DFT results

| formula | space group | theory | lattice thermal conductivity in its best direction at 300 K by the Boltzmann equation in r2SCAN [W/(m K)] | rise in the lattice thermal conductivity in r2SCAN with dispersion forces at 300 K with one isotope of each element [%] |
|---|---|---|---|---|
| AgMg$_{2}$InTe$_{4}$ | I$\bar{4}$2m, No. 121 | r²SCAN+rVV10 | 2.53 | 1.16 |